orthorhombic KLi2As (Pmmn), (100) surface, 8.9 Å slab / r2SCAN / surface energy 0.6 J/m²
NdRu2Si2 (I4/mmm), La substituting for Nd, 1 in 5 / PBEsol / density of states within about 0.4 eV of the Fermi level 1.317 states/eV per atom / spin polarisation near the Fermi level 62.03 % / net spin moment of the cell 12.86 μB / largest spin moment on one atom 2.962 μB
tetragonal Pt5Pd (P4/mmm), neutral Pt vacancy (site 3 of 3), 24-site supercell / LDA (VWN) / density of states within about 0.4 eV of the Fermi level 1.531 states/eV per atom
tetragonal ScHfZnIn (P4mm) / MACE-MPA-0 (machine-learned potential) / lowest optical phonon at the zone centre (negative if imaginary) 91.99 cm⁻¹
monoclinic LaPbO2Cl (P2_1/m), (001) surface, 15.8 Å slab / HSE06 / computed smallest direct gap 4.133 eV
monoclinic MnPt2Se6 (C2/m), 2D form, 2-layer slab / rVV10 / electron affinity 5.0 eV
La3GeSe2 (Immm), neutral La interstitial, 30-atom cell, from the pure elements / SevenNet-0 (machine-learned potential) / formation energy 3.0 eV
hexagonal LaNi6Ge4 (P-6m2), neutral N interstitial defect, 33-site supercell / r2SCAN / density of states within about 0.4 eV of the Fermi level 0.542 states/eV per atom